monoclinic SrW2O6 (C2/m), (001) in-plane biaxial strain of -0.5% / BLYP / elastic strain energy: 0.627 meV per atom / average in-plane stress (tensile positive): -1.302 GPa
rhombohedral ordered ZnS0.4Se0.4Te0.2 (R3m) / r2SCAN+D3(BJ) / ΔEf: -0.8 eV atom⁻¹
trigonal VMoN2 (P-3m1) / DFT-r2SCAN / D_calc: 7.829 g cm⁻³ / average nearest-neighbor distance ⟨dNN⟩: 2.088 Å / a-axis length: 2.801 Å / c-axis length: 5.460 Å / ⟨d⟩ from the N site to its 6 NNs: 2.117 Å
monoclinic ordered ZnSiPSb0.5As0.5 (C2) / DFT-HSE06 / average nearest-neighbor distance around As (CN = 4): 2.405 Å / average nearest-neighbor distance around Sb (CN = 4): 2.559 Å